Simulation summary

vapor-phase ligand metathesis of RuOF4 with Zn(C2H5)2 giving RuO(C2H5)F3 and Zn(C2H5)F | ωB97X-D3(BJ) | d(Ru-F) for the reacting bond of reactant 1 1.83 Å | Mayer bond index for the Ru-F bond that reacts in the first reactant 0.83 | net charge on the Ru atom in reactant 1 by Hirshfeld partitioning 1.00 e | r(Zn-C) for the reacting bond of reactant 2 1.96 Å | Mayer bond index for the Zn-C bond that reacts in the second reactant 0.97 | Hirshfeld charge on Zn in the second reactant 0.48 e
gas-phase TS for protolytic formation of Ru(CH3O)F4 from RuF5 and CH3OH with release of HF, quartet path | ωB97X-D3(BJ) | breaking ruthenium–fluorine bond distance 2.10 Å | Mayer bond order of the scissile ruthenium–fluorine bond 0.44 | breaking hydrogen–oxygen bond distance 1.37 Å | Mayer bond order of the scissile hydrogen–oxygen bond 0.28 | bond-forming Ru···O distance 1.94 Å | Mayer bond order of the incipient Ru···O bond 0.77